First-principles data

hexagonal Rh$_2$Zn$_4$GeSi (P$\bar{6}$m2, #187), Pt incorporated on the Rh sublattice (next to 3 Ge and 8 Zn), 1 out of 8 by DFT-r2SCAN => substitution energy 0.1 eV
tetragonal intermetallic AgInSn$_2$ (P4/mmm, #123), Cd incorporated on the Ag sublattice, 1 out of 9 by mBEEF (remark: doubtful: it includes the strain energy of another functional's geometry) => substitution energy 0.1 eV
Pd2AgTe4 (Fd-3m), Bi substituting for Ag, 1 in 8 by PBEsol+SOC (remark: doubtful) => substitution energy 0.5 eV
layered hexagonal MgMoN$_2$, As incorporated on the Mg sublattice, 1 out of 8 by DFT-HSE06 => substitution energy 6.9 eV
orthorhombic Bi$_2$TeO$_5$ (Aem2, #39), Zr incorporated on the Bi sublattice (3-fold site), 1 out of 8 by HSE06+D3(BJ) (remark: doubtful: it includes the strain energy of another functional's geometry) => substitution energy -4.9 eV
ε-Ti2N (P42/mnm), W substituting for Ti, 1 in 16 by DFT-HSE06 => substitution energy 1.7 eV
AgAlSe2O8 (C2/m), Ta substituting for Se, 1 in 8 by DFT-r2SCAN => substitution energy -6.4 eV
rhombohedral intermetallic Ni$_2$AuSn$_4$ (R$\bar{3}$m, #166), Pd incorporated on the Au sublattice, 1 out of 4 by optB88-vdW (remark: doubtful: it includes the strain energy of another functional's geometry) => substitution energy -0.5 eV
triclinic SiO$_2$ (P1, #1), C incorporated on the O sublattice (site 3 of 8), 1 out of 32 by DFT-PBEsol => substitution energy 8.2 eV
rhombohedral SrIn$_2$SnO$_6$ (strontium indium tin oxide) (R3, #146), Rb incorporated on the Sr sublattice, 1 out of 4 by DFT-r2SCAN => substitution energy 5.6 eV
Mg4Au3Ga (P4/mmm), Zn substituting for Ga, 1 in 4 by PET-OMAD-S (machine-learned potential) => substitution energy 0.1 eV
rhombohedral TaNb$_2$WS$_8$ (tantalum niobium tungsten sulfide) (R3m, #160), Se incorporated on the S sublattice (site 5 of 8), 1 out of 24 by HSE06+D3(BJ) (remark: doubtful: the cell isn't fully relaxed) => substitution energy 0.6 eV
Ba2AgO6I (R-3), Te substituting for I, 1 in 4 by PET-OMat-S+D3(BJ) (machine-learned potential) => substitution energy -1.9 eV
tetragonal In$_3$S$_4$ (indium sulfide) (I4$_1$/amd, #141), W incorporated on the In sublattice (6-fold site), 1 out of 12 by MACE-MPA-0 (machine-learned potential) (remark: doubtful) => substitution energy 1.1 eV
La2Fe2Al2C (C2/m), K substituting for La, 1 in 8 by vdW-DF3-opt2 (remark: doubtful: it includes the strain energy of another functional's geometry) => substitution energy 2.8 eV
β-TaNO (P21/c), Li substituting for Ta, 1 in 8 by r²SCAN+D3(BJ) => substitution energy 7.0 eV